Formula	Case	Functional	Remark	Result
Mo-site-doped 2H-MoS2 (P63/mmc) with an atomic ratio Sn/(Mo + Sn) of 4.17% (7.7×10²⁰ cm⁻³)	bulk, neutral dopants in a periodic supercell, pristine r2SCAN+rVV10 lattice constants, C2v site symmetry, SOC neglected	TASK on r²SCAN+rVV10 geometries	not checked against measurements; another form is close in energy, and other methods may prefer it; its carriers are neither clearly free nor bound; the valence band edge is ill-defined	calculated VBM-referenced mean energy of the in-gap impurity band (IB) for minority spin 0.18 eV; calculated bottom of the in-gap minority-spin impurity band, measured from the valence band maximum 0.04 eV; calculated highest energy of the dopant-induced gap band in the minority spin channel with respect to the VBM 0.35 eV; occupation of the minority-spin impurity band in the band gap 1 %; Sn site-projected character of the minority-spin impurity band (IB) within the bandgap 3 %; weight of the minority-spin in-gap impurity band on the neighbors of Sn 7 %
Se-site-doped 2H-WSe2 (P63/mmc) with an atomic ratio N/(Se + N) of 1% (3.2×10²⁰ cm⁻³)	layered bulk crystal, periodic neutral dopants, pristine r2SCAN+rVV10 cell, no SOC	r²SCAN on r²SCAN+rVV10 geometries	not checked against measurements; its carriers are neither clearly free nor bound; the valence band edge is ill-defined	calculated VBM-referenced mean energy of the in-gap impurity band (IB) for minority spin 0.12 eV; calculated bottom of the in-gap minority-spin impurity band, measured from the valence band maximum 0.09 eV; calculated highest energy of the dopant-induced gap band in the minority spin channel with respect to the VBM 0.19 eV; occupation of the minority-spin impurity band in the band gap 13 %; N site-projected character of the minority-spin impurity band (IB) within the bandgap 11 %; weight of the minority-spin in-gap impurity band on the neighbors of N 14 %
3C polytype of SiC (F-43m) in which beryllium substitutes for 1.56% of the silicon atoms (7.6×10²⁰ dopants per cm³)	periodic doping, neutral charge state, lattice vectors held at pristine r2SCAN values, 3m symmetry at the dopant, SOC off	DFT (r2SCAN)	not checked against measurements; another form is close in energy, and other methods may prefer it	calculated VBM-referenced mean energy of the in-gap impurity band (IB) for minority spin 0.73 eV; calculated bottom of the in-gap minority-spin impurity band, measured from the valence band maximum 0.57 eV; calculated highest energy of the dopant-induced gap band in the minority spin channel with respect to the VBM 0.91 eV; occupation of the minority-spin impurity band in the band gap 0.0 %; Be site-projected character of the minority-spin impurity band (IB) within the bandgap 7 %; weight of the minority-spin in-gap impurity band on the neighbors of Be 47 %
bulk AlAs (F-43m) in which 3.12% of the aluminum sites are occupied by carbon (impurity density 6.8×10²⁰ cm⁻³)	periodic dopants in the neutral charge state, lattice vectors of the r2SCAN-relaxed undoped host, spin-orbit effects omitted	TASK on r²SCAN geometries	not checked against measurements	calculated VBM-referenced mean energy of the in-gap impurity band (IB) for minority spin 1.75 eV; calculated bottom of the in-gap minority-spin impurity band, measured from the valence band maximum 1.45 eV; calculated highest energy of the dopant-induced gap band in the minority spin channel with respect to the VBM 1.82 eV; occupation of the minority-spin impurity band in the band gap 4 %; C site-projected character of the minority-spin impurity band (IB) within the bandgap 25 %; weight of the minority-spin in-gap impurity band on the neighbors of C 44 %